Computed values

According to r2SCAN+rVV10, MoO2Cl2 adsorbed on a full inhibitor layer of 1,3-diisopropylimidazol-2-ylidene (bound by IiPr + H* → C9H17N2*; 0.7 per nm²) on a-SiO2 (4.1 OH/nm²) (surface cell area 1.45 nm²) (remark: not checked against measurements; one patch of a glass that a learned potential made; the slab has a lower form) has an adsorption energy of the intact molecule, negative when bound of -1.64 eV.